HfTa2NbC4 (space group P2/m, monoclinic), neutral Hf-on-Ta antisite (site 2 of 2), calculated in a cell of 32 atoms
functional: DFT (PBEsol)
average outward breathing displacement of the defect's nearest neighbours: 0.027 Å
maximum displacement of a host atom from its unrelaxed position: 0.030 Å

ZnTe (space group F-43m, cubic), neutral Zn vacancy, calculated in a cell of 32 atoms
functional: DFT (PBEsol)
average outward breathing displacement of the defect's nearest neighbours: -0.210 Å
maximum displacement of a host atom from its unrelaxed position: 0.210 Å

TiHf3C3N (space group R3m, rhombohedral), neutral C vacancy (site 2 of 3), calculated in a cell of 32 atoms
functional: DFT (PBE)
average outward breathing displacement of the defect's nearest neighbours: 0.084 Å
maximum displacement of a host atom from its unrelaxed position: 0.111 Å

GaAl2As3 (space group P3m1, trigonal), neutral Ga-on-Al antisite (site 3 of 4), calculated in a cell of 36 atoms
functional: DFT (PBE)
average outward breathing displacement of the defect's nearest neighbours: 0.009 Å
maximum displacement of a host atom from its unrelaxed position: 0.013 Å

Cs4PCl (space group Pmc21, orthorhombic), neutral Cl vacancy, calculated in a cell of 24 atoms
functional: DFT (PBE)
average outward breathing displacement of the defect's nearest neighbours: 0.061 Å
maximum displacement of a host atom from its unrelaxed position: 0.187 Å

MnAs2O6 (space group P-31m, trigonal), neutral As vacancy, calculated in a cell of 27 atoms
functional: DFT (PBE)
average outward breathing displacement of the defect's nearest neighbours: 0.120 Å
maximum displacement of a host atom from its unrelaxed position: 0.496 Å

alumotantite (AlTaO4), neutral Ta-on-Al antisite, calculated in a cell of 48 atoms
functional: r2SCAN meta-GGA
average outward breathing displacement of the defect's nearest neighbours: 0.122 Å
maximum displacement of a host atom from its unrelaxed position: 0.260 Å

ordered Sn0.5Ge0.5O (space group P4/nmm, tetragonal), neutral Sn vacancy, calculated in a cell of 32 atoms
functional: rVV10
average outward breathing displacement of the defect's nearest neighbours: 0.186 Å
maximum displacement of a host atom from its unrelaxed position: 0.186 Å

ordered Sn0.375Ge0.625 (space group P3m1, trigonal), neutral Sn vacancy (next to 3 Ge and 1 Sn), calculated in a cell of 32 atoms
functional: DFT (PBE)
average outward breathing displacement of the defect's nearest neighbours: -0.698 Å
maximum displacement of a host atom from its unrelaxed position: 2.246 Å

AgBiS2 (space group R-3m, rhombohedral), neutral S vacancy, calculated in a cell of 28 atoms
functional: DFT (PBE)
average outward breathing displacement of the defect's nearest neighbours: -0.199 Å
maximum displacement of a host atom from its unrelaxed position: 0.546 Å

TaReS2Te2 (space group Imm2, orthorhombic), neutral S-on-Re antisite, calculated in a cell of 24 atoms
functional: r2SCAN meta-GGA
average outward breathing displacement of the defect's nearest neighbours: -0.090 Å
maximum displacement of a host atom from its unrelaxed position: 0.293 Å

cubic GaAs, neutral As vacancy, calculated in a cell of 32 atoms
functional: r2SCAN meta-GGA
average outward breathing displacement of the defect's nearest neighbours: -0.203 Å
maximum displacement of a host atom from its unrelaxed position: 0.203 Å

ScAlN2 (space group P-6m2), neutral Sc vacancy, 48-atom cell
functional: DFT-LDA
average outward breathing displacement of the defect's nearest neighbours: 0.048 Å
maximum displacement of a host atom from its unrelaxed position: 0.283 Å

L12 YIn3, neutral Y vacancy, calculated in a cell of 32 atoms
functional: r2SCAN meta-GGA
average outward breathing displacement of the defect's nearest neighbours: -0.105 Å
maximum displacement of a host atom from its unrelaxed position: 0.105 Å

LiAu2 (space group P-3m1, trigonal), neutral Au vacancy, +1.2% biaxial strain in the (0001) plane (cubic {111}), 27-atom supercell
functional: DFT (PBEsol)
average outward breathing displacement of the defect's nearest neighbours: -0.037 Å
maximum displacement of a host atom from its unrelaxed position: 0.055 Å

MgCd5S3Te3 (space group Pm, monoclinic), neutral S vacancy (next to 4 Cd), calculated in a cell of 24 atoms
functional: DFT (PBE)
average outward breathing displacement of the defect's nearest neighbours: -0.110 Å
maximum displacement of a host atom from its unrelaxed position: 0.758 Å